First-principles data

TaSnS4 (P2/m), neutral Ta-on-Sn antisite, 24-atom cell, from the pure elements | optB88-vdW (remark: doubtful: it includes the strain energy of another functional's geometry) | defect formation enthalpy ΔH$_f$: -2.3 eV
Hf$_2$TiVO$_8$ (Pm, no. 6), neutral $\mathrm{v_{O}}$ defect (site 6 of 8), 24-atom supercell, referenced to the pure elements | DFT-PBE (remark: doubtful: it includes the strain energy of another functional's geometry) | defect formation enthalpy ΔH$_f$: 6.1 eV
MgTaNbO6 (P-421m), neutral Mg vacancy, 36-atom cell, from the pure elements | SevenNet-0 (machine-learned potential) | defect formation enthalpy ΔH$_f$: 8.3 eV
C14 Mg$_2$Y, neutral $\mathrm{Y_{Mg}}$ defect (site 1 of 2), Y-rich case, periodic cell with 36 atoms | r²SCAN+rVV10 (remark: doubtful: it includes the strain energy of another functional's geometry) | defect formation enthalpy ΔH$_f$: 0.3 eV
alpha-gallium(III) nitride, neutral $\mathrm{V_{Ga}}$ defect, Ga-rich case, periodic cell with 36 atoms | PET-OMat-S+D3(BJ) (machine-learned potential) | defect formation enthalpy ΔH$_f$: 7.6 eV
Hf$_2$CuAl$_3$ (Cm, no. 8), neutral $\mathrm{V_{Al}}$ defect (next to 2 Al and 1 Cu), 36-atom supercell, referenced to the pure elements | DFT-PBE (remark: doubtful: it includes the strain energy of another functional's geometry) | defect formation enthalpy ΔH$_f$: 2.2 eV
Tl$_4$GeSnF$_{12}$ (P$\bar{3}$m1, no. 164), neutral $\mathrm{V_{F}}$ defect (next to 1 Sn), 36-atom supercell, referenced to the pure elements | DFT (LDA) | defect formation enthalpy ΔH$_f$: 4.6 eV
InGa$_2$SbBi$_2$ (P3m1, no. 156), neutral $\mathrm{Bi_{In}}$ defect, 24-atom supercell, referenced to the pure elements | DFT (LDA) (remark: doubtful: it includes the strain energy of another functional's geometry) | defect formation enthalpy ΔH$_f$: 0.9 eV
Ga$_3$AlO$_6$ (Cm, no. 8), neutral $\mathrm{Li_{i}}$ defect, 30-atom supercell, referenced to the pure elements | revPBE+D3(BJ) (remark: doubtful: it includes the strain energy of another functional's geometry) | defect formation enthalpy ΔH$_f$: 0.9 eV
HfZr$_3$O$_8$ (Pmm2, no. 25), neutral $\mathrm{Cu_{i}}$ defect, 24-atom supercell, referenced to the pure elements | MACE-MPA-0 (machine-learned potential) | defect formation enthalpy ΔH$_f$: 4.4 eV
MgZn$_4$O$_5$ (R3m, no. 160), neutral $\mathrm{V_{O}}$ defect (site 3 of 5), 30-atom supercell, referenced to the pure elements | DFT-PBEsol | defect formation enthalpy ΔH$_f$: 4.4 eV
ferric iodide (FeI$_3$) (P$\bar{3}$1m, no. 162), neutral $\mathrm{I_{i}}$ defect, Fe-rich case, periodic cell with 24 atoms | rev-vdW-DF2 | defect formation enthalpy ΔH$_f$: 1.8 eV
hexagonal rubidium magnesium fluoride, neutral $\mathrm{V_{F}}$ defect (site 2 of 2), 30-atom supercell, referenced to the pure elements | SevenNet-l3i5 (machine-learned potential) | defect formation enthalpy ΔH$_f$: 5.7 eV
TiNbN2 (I41/amd), neutral Nb-on-Ti antisite, 32-atom cell, from the pure elements | SevenNet-l3i5 (machine-learned potential) | defect formation enthalpy ΔH$_f$: 1.8 eV
W$_2$S$_3$Se (P3m1, no. 156), neutral $\mathrm{S_{Se}}$ defect, 24-atom supercell, referenced to the pure elements | rev-vdW-DF2 | defect formation enthalpy ΔH$_f$: -0.7 eV
YSc$_2$InN$_4$ (Pmm2, no. 25), neutral $\mathrm{Sc_{Y}}$ defect, biaxially strained by +2% in the (001) plane (ordered-cell indices), supercell of 32 atoms, chemical potentials of the pure elements | optB88-vdW (remark: doubtful: it includes the strain energy of another functional's geometry) | defect formation enthalpy ΔH$_f$: -0.4 eV
In$_2$Ga$_2$AlN$_5$ (R3m, no. 160), neutral $\mathrm{V_{In}}$ defect (site 2 of 2), 40-atom supercell, referenced to the pure elements | PET-OMat-S (machine-learned potential) | defect formation enthalpy ΔH$_f$: 2.7 eV
Hf$_4$CNS$_2$ (P$\bar{3}$m1, no. 164), neutral $\mathrm{B_{i}}$ defect, 32-atom supercell, referenced to the pure elements | DFT (LDA) (remark: doubtful: it includes the strain energy of another functional's geometry) | defect formation enthalpy ΔH$_f$: 1.2 eV
niobium phosphide (NbP) (I4$_1$md, no. 109), neutral $\mathrm{V_{Nb}}$ defect, Nb-rich case, periodic cell with 36 atoms | RPBE (remark: doubtful: it includes the strain energy of another functional's geometry) | defect formation enthalpy ΔH$_f$: 4.3 eV
CdHgZn$_2$S$_4$ (P3m1, no. 156), neutral $\mathrm{V_{Hg}}$ defect, 32-atom supercell, referenced to the pure elements | DFT (r2SCAN) (remark: doubtful: it includes the strain energy of another functional's geometry) | defect formation enthalpy ΔH$_f$: 2.3 eV
Ge$_5$C (P$\bar{6}$2m, no. 189), neutral $\mathrm{C_{Ge}}$ defect (next to 1 C), C-rich case, periodic cell with 36 atoms | MACE-MPA-0 (machine-learned potential) | defect formation enthalpy ΔH$_f$: 2.6 eV
Ge$_3$SiO$_8$ (P2/m, no. 10), neutral $\mathrm{Si_{Ge}}$ defect (site 2 of 2), 48-atom supercell, referenced to the pure elements | DFT-PBEsol (remark: doubtful: it includes the strain energy of another functional's geometry) | defect formation enthalpy ΔH$_f$: -3.1 eV
C15 HfZn2 (Fd-3m), neutral Zn vacancy, 24-atom cell, Hf-rich | DFT-PBEsol | defect formation enthalpy ΔH$_f$: 1.5 eV
TaV$_4$Cr (F$\bar{4}$3m, no. 216), neutral $\mathrm{H_{i}}$ defect, 24-atom supercell, referenced to the pure elements | DFT (LDA) (remark: doubtful: it includes the strain energy of another functional's geometry) | defect formation enthalpy ΔH$_f$: -0.8 eV